First-principles data

According to DFT-PBEsol, monoclinic Hf8CN7 in P2/m, no. 10 has a density of states within about 0.4 eV of the Fermi energy of 0.230 states/eV per atom.
According to r²SCAN+SOC, the point defect Vac_Ga^{×} in tetragonal MoNi9Ga2 in P4/mmm, no. 123 (48-atom host supercell) has a density of states within about 0.4 eV of the Fermi energy of 0.809 states/eV per atom.
At the DFT (r2SCAN) level, the point defect Pt_Mo in γ-MoC in P-6m2, no. 187 (on 1 of 18 sublattice sites) shows a density of states within about 0.4 eV of the Fermi energy of 0.255 states/eV per atom.
According to WC, the point defect Pt_Co (site 10 of 10) in trigonal Co5Cu2 in P3m1, no. 156 (doped with 10% platinum) has a density of states within about 0.4 eV of the Fermi energy of 0.809 states/eV per atom, a DOS spin polarization near E_F of -43.88 %, a total spin magnetic moment of the cell of 14.14 μ_B and a max. atomic spin moment m_s of 1.652 μ_B.
According to DFT (r2SCAN), the point defect In_Ga in monoclinic Mg2Ga2Al3 in C2/m, no. 12 (on 1 of 8 sublattice sites) has a density of states within about 0.4 eV of the Fermi energy of 0.284 states/eV per atom.
At the DFT (LDA) level, the point defect Ba_Sr (site 1 of 2) in rhombohedral Sr3SbO6 in R-3, no. 148 (on 1 of 12 sublattice sites) (remark: doubtful: the average over energy may be far from the value at the Fermi level itself, and can even change the other way) shows a density of states within about 0.4 eV of the Fermi energy of 0.812 states/eV per atom.
According to mBEEF, tetragonal Ti2Pt9Zn in P4/mmm, no. 123 has a density of states within about 0.4 eV of the Fermi energy of 0.483 states/eV per atom.
According to hybrid DFT (HSE06), the point defect Vac_Zn^{×} (site 1 of 4) in monoclinic Zr3PdZn8 in Cm, no. 8 (36-atom host supercell) has a density of states within about 0.4 eV of the Fermi energy of 0.474 states/eV per atom.